DFT results

aminated m-HfO2(001) surface with bridging NH2 and bridging OH coverages of 3.8 and 3.8 nm⁻², respectively, surface Hf atom (bonded to 5 O and N, and to O of the adsorbate; 1.2 Å below the adsorbate-free surface's top heavy atom) beside reacted H2O (split into OH (on Hf) and H (on N)), coverage 0.95 per nm² by r2SCAN+rVV10 (remark: the surface is metastable, as it has a lower form; other products may be lower) => d_min(Hf–O) 1.99 Å, longest Hf–O bond 2.24 Å, bonded Hf–N distance 2.40 Å, hafnium–oxygen bond distance to the adsorbate 2.15 Å